Computed values

InPbTe2, (110) film, about 13 Å thick ({100} on the underlying cubic axes) by DFT-PBE -> electron work function 4.27 eV
ordered Cd0.5Zn0.5Te(11-20) (P3m1), t_film = 4.4 Å by DFT-r2SCAN -> electron affinity χ 2.98 eV